First-principles data

interstitial F at the Si-terminated CoSi2(111)/Ru(0001) coincidence interface, areal solute density 1/0.86 nm⁻², commensurate 7:13 surface cells, θ = 5.2°, ε(Ru) = 2%, 2% / r2SCAN (remark: not checked against measurements; an idealized interface, with no sites tried inside the Ru; the conductor would break within itself first) / free-surface segregation energy (interstitial, bulk CoSi2 reference, solute on the CoSi2 fracture face, negative = binding) -4.37 eV
interstitial H at the Si-terminated CoSi2(111)/Ti(0001) coincidence interface, areal solute density 1/0.86 nm⁻², commensurate 7:12 surface cells, θ = 10.9°, ε(Ti) = -2.2%, -2.2% / r2SCAN (remark: not checked against measurements; an idealized interface, with no sites tried inside the Ti; the partner has distorted; the fracture surfaces are metastable; the host has moments that may be an artifact; the interface was relaxed in a higher electronic state; the conductor would break within itself first) / free-surface segregation energy (interstitial, bulk CoSi2 reference, solute on the CoSi2 fracture face, negative = binding) -1.44 eV
interstitial N at the coincidence interface of Si-terminated CoSi2(111) with two sheets of graphene, one solute atom per 1.10 nm², matched at 3:7 surface cells, rotated by 10.9°, graphene strained by 0.1% and 0.1% / r²SCAN+rVV10 (remark: not checked against measurements; an idealized interface, with no sites tried inside the graphene) / free-surface segregation energy (interstitial, bulk CoSi2 reference, solute on the CoSi2 fracture face, negative = binding) -1.15 eV